First-principles data

formula & case & theory & remark & result \\
\hline
F as an interstitial at the interface of TiC(111) on 4H-SiC(000-1) & 3.05×10¹⁴ per cm² & HSE & the reference site may not be converged; a lone dopant may differ; an idealized interface; the same calculation in r2SCAN failed its lab check on Si and Ge & segregation energy from bulk 4H-SiC -2.10 eV; segregation energy E_seg from the TiC interior -0.73 eV; partition energy, bulk TiC minus bulk 4H-SiC -1.36 eV \\
Si(110)/SiO2 interface with interstitial H, abrupt model & 0.8·10¹⁴ at./cm² & r²SCAN & another sort of site lies lower; a nearly equal site gives another shift; an idealized interface; this method failed its lab check & segregation energy from bulk Si -0.28 eV \\
substitutional Be on the Ga or In site at the In0.25Ga0.75N/GaN(0001) heterointerface & 0.95·10¹⁴ at./cm² & r²SCAN & - & segregation energy E_seg from the GaN interior -0.20 eV; segregation energy E_seg from the In0.25Ga0.75N interior 0.14 eV \\
H (interstitial) at the boundary between the Si0.75Ge0.25 layer and the underlying Si(110) & 1.19·10¹⁴ at./cm² & r²SCAN & the alloy is an ordered stand-in & segregation energy from bulk Si 0.00 eV; segregation energy E_seg from the Si0.75Ge0.25 interior -0.02 eV; ΔE for impurity transfer (bulk Si → bulk Si0.75Ge0.25) 0.01 eV \\
substitutional In on the Ge or Si site at the SiO2/Si0.5Ge0.5(001) heterointerface & 0.81·10¹⁴ at./cm² & r²SCAN & an idealized interface; this method failed its lab check & segregation energy E_seg from the Si0.5Ge0.5 interior -0.16 eV \\
F as an interstitial at the interface of SiO2 on Si0.5Ge0.5(001) & 1.62×10¹⁴ per cm² & HSE & another sort of site lies lower; a lone dopant may differ; an idealized interface; this method failed its lab check & segregation energy E_seg from the Si0.5Ge0.5 interior -1.65 eV \\
indium replacing silicon at the interface between type-B NiSi2(111) and Si(111) & 1.95·10¹⁴ at./cm² & r²SCAN & an idealized interface; this method failed its lab check & segregation energy from bulk Si -0.81 eV; segregation energy E_seg from the NiSi2 interior -0.10 eV; ΔE for impurity transfer (bulk Si → bulk NiSi2) -0.70 eV; change in electron barrier height upon doping 0.03 eV \\
substitutional Ti on the Ni site at the NiSi2(001)/Si(001) interface & 1.69·10¹⁴ at./cm² & r²SCAN & another sort of site lies lower; an idealized interface; this method failed its lab check & segregation energy E_seg from the NiSi2 interior -0.06 eV; change in electron barrier height upon doping -0.05 eV \\
As-doped CoSi2/Si(001) interface with a half-filled Co plane (As on Si site) & 0.84·10¹⁴ at./cm² & r²SCAN & a nearly equal site gives another shift; the contact is strongly strained; the reference site may not be converged; an idealized interface; this method failed its lab check & segregation energy from bulk Si -0.68 eV; segregation energy E_seg from the CoSi2 interior -0.97 eV \\
Si(001)/TiSi(111) heterointerface with B atoms occupying Si sites & 1.12·10¹⁴ at./cm² & HSE & the reference site may not be converged; an idealized interface; the same calculation in r2SCAN failed its lab check & segregation energy from bulk Si -1.25 eV; segregation energy E_seg from the TiSi interior -0.65 eV; ΔE for impurity transfer (bulk Si → bulk TiSi) -0.59 eV \\
TiC(111)/4H-SiC(000-1) contact with interfacial Sb_Si substitution & 3.05·10¹⁴ at./cm² & HSE & a nearly equal site gives another shift; an idealized interface; the same calculation in r2SCAN failed its lab check on Si and Ge & segregation energy from bulk 4H-SiC -0.14 eV \\
silicon impurity on the gallium site at the Al(001)/GaAs(001) interface, arsenic-terminated & 1.56·10¹⁴ at./cm² & r²SCAN & the reference site may not be converged; an idealized interface; this method failed its lab check on Si and Ge & segregation energy E_seg from the GaAs interior -0.74 eV \\
TiSi(101)/Si(001) interface with interstitial Cl & 1.69·10¹⁴ at./cm² & HSE & another sort of site lies lower; a lone dopant may differ; an idealized interface; the same calculation in r2SCAN failed its lab check & segregation energy E_seg from the TiSi interior -2.39 eV; ΔE for impurity transfer (bulk Si → bulk TiSi) 1.15 eV \\
substitutional Sn on Ge or Si sites at the Ge/Si0.25Ge0.75(001) interface & 1.59·10¹⁴ at./cm² & HSE & the alloy is an ordered stand-in & segregation energy E_seg from the Si0.25Ge0.75 interior -0.01 eV; segregation energy from bulk Ge -0.01 eV; partitioning energy (bulk Ge minus bulk Si0.25Ge0.75) 0.00 eV; change in the band-edge discontinuities (germanium minus Si0.25Ge0.75) 0.00 eV \\
substitutional W on the Ni site at the NiSi(001)/Si(001) interface & 1.12·10¹⁴ at./cm² & HSE & the contact is strongly strained; a lone dopant may differ; an idealized interface; the same calculation in r2SCAN failed its lab check & segregation energy E_seg from the NiSi interior -1.69 eV \\
Si(110)/SiO2 interface with interstitial Fe, abrupt model & 1.59·10¹⁴ at./cm² & HSE & a nearly equal site gives another shift; an idealized interface; this method failed its lab check & segregation energy from bulk Si 0.11 eV; electron potential energy step due to the dopant, SiO2 side minus Si side 0.07 eV \\